Computed values

B3LYP-D4/C-PCM predicts that the first transition state for In–N bond cleavage in In(OH)$_2$(H$_2$O)-NH$_2$ (InN cluster model) by HCl in water (3 further explicit waters, etchant at 1 mol/L, its parts already together, a path on which the metal first binds the new group; at this point: In-Cl forms) has an abs(ν$_{imag}$) of 46 1/cm, a r(In–Cl, forming) of 2.946 Å and an entering group–reaction centre–leaving group angle of 144 °.
harmonic transition-state theory on optB88-vdW//rev-vdW-DF2 gives the reaction IrCp(CO)2* → IrCp(CO)* + CO* on Ir(211) precovered with 7.7 CO per nm² (1.82 nm² cell) (remark: the same calculation in rev-vdW-DF2 missed its lab check on clean surfaces' barriers; may be too fast, as any rise to the separated fragments isn't counted) a common logarithm of the reaction probability per surface collision from the gas phase at 300 °C, layer blocking not included of 0.0.